First-principles data

crystal; space group; method; remark; energy difference ΔE with respect to the P-62m arrangement having 50% dissimilar-atom pairs [meV atom⁻¹]
Zr6GeSb2; P-6, no. 174; AM05; doubtful: it includes the strain energy of another functional's geometry; 74.40